crystal	space group	method	result
tetragonal Ga1 Ge1 Zr4	I422	r2SCAN	plasma frequency 3.69 eV; rms Fermi velocity 3.77 ×10⁵ m/s; resistivity times mean free path 14.3 ×10⁻¹⁶ Ω m²; lowest plasma frequency 3.33 eV; highest plasma frequency 4.33 eV; resistivity times mean free path along best axis 11.5 ×10⁻¹⁶ Ω m²
AmSb	Fm-3m	r2SCAN+rVV10	plasma frequency 3.57 eV; rms Fermi velocity 3.63 ×10⁵ m/s; resistivity times mean free path 14.8 ×10⁻¹⁶ Ω m²
monoclinic Al2 Cu8 Ga1	C2/m	r2SCAN	plasma frequency 7.45 eV; rms Fermi velocity 9.93 ×10⁵ m/s; resistivity times mean free path 9.18 ×10⁻¹⁶ Ω m²; lowest plasma frequency 7.14 eV; highest plasma frequency 7.87 eV; resistivity times mean free path along best axis 8.56 ×10⁻¹⁶ Ω m²
CsCl-type LiAg	Pm-3m	r2SCAN	plasma frequency 7.75 eV; rms Fermi velocity 11.4 ×10⁵ m/s; resistivity times mean free path 9.70 ×10⁻¹⁶ Ω m²
orthorhombic Co1 Cu1 Ni14	Amm2	r2SCAN	plasma frequency 5.79 eV; rms Fermi velocity 3.44 ×10⁵ m/s; resistivity times mean free path 7.52 ×10⁻¹⁶ Ω m²; lowest plasma frequency 5.40 eV; highest plasma frequency 5.98 eV; resistivity times mean free path along best axis 6.82 ×10⁻¹⁶ Ω m²
monoclinic Fe1 Mn3 Zr2	C2	r2SCAN	plasma frequency 1.97 eV; rms Fermi velocity 1.56 ×10⁵ m/s; resistivity times mean free path 20.9 ×10⁻¹⁶ Ω m²; lowest plasma frequency 1.88 eV; highest plasma frequency 2.07 eV; resistivity times mean free path along best axis 19.7 ×10⁻¹⁶ Ω m²
tetragonal Ag4 La3 Y1	P4/mmm	r2SCAN	plasma frequency 4.57 eV; rms Fermi velocity 5.39 ×10⁵ m/s; resistivity times mean free path 13.2 ×10⁻¹⁶ Ω m²; lowest plasma frequency 4.03 eV; highest plasma frequency 4.82 eV; resistivity times mean free path along best axis 11.9 ×10⁻¹⁶ Ω m²
orthorhombic Al1 Au3 Sr4	Pmm2	r2SCAN	plasma frequency 3.22 eV; rms Fermi velocity 4.07 ×10⁵ m/s; resistivity times mean free path 21.6 ×10⁻¹⁶ Ω m²; lowest plasma frequency 2.30 eV; highest plasma frequency 3.85 eV; resistivity times mean free path along best axis 16.2 ×10⁻¹⁶ Ω m²
orthorhombic Ga1 Pt6 Rh1	Fmmm	r2SCAN	plasma frequency 4.62 eV; rms Fermi velocity 3.29 ×10⁵ m/s; resistivity times mean free path 8.58 ×10⁻¹⁶ Ω m²; lowest plasma frequency 4.05 eV; highest plasma frequency 4.99 eV; resistivity times mean free path along best axis 7.81 ×10⁻¹⁶ Ω m²
Hf8Rh2O	C2/m	r2SCAN	plasma frequency 2.71 eV; rms Fermi velocity 2.54 ×10⁵ m/s; resistivity times mean free path 19.1 ×10⁻¹⁶ Ω m²; lowest plasma frequency 1.68 eV; highest plasma frequency 3.57 eV; resistivity times mean free path along best axis 12.0 ×10⁻¹⁶ Ω m²
tetragonal Bi2 Sr1 Zn2	I4/mmm	r2SCAN+rVV10	plasma frequency 6.00 eV; rms Fermi velocity 12.4 ×10⁵ m/s; resistivity times mean free path 18.4 ×10⁻¹⁶ Ω m²; lowest plasma frequency 1.51 eV; highest plasma frequency 7.27 eV; resistivity times mean free path along best axis 12.8 ×10⁻¹⁶ Ω m²
tetragonal Cu1 Ge2 Ru1 Y1	I-4m2	r2SCAN	plasma frequency 3.36 eV; rms Fermi velocity 3.89 ×10⁵ m/s; resistivity times mean free path 18.4 ×10⁻¹⁶ Ω m²; lowest plasma frequency 3.18 eV; highest plasma frequency 3.70 eV; resistivity times mean free path along best axis 16.1 ×10⁻¹⁶ Ω m²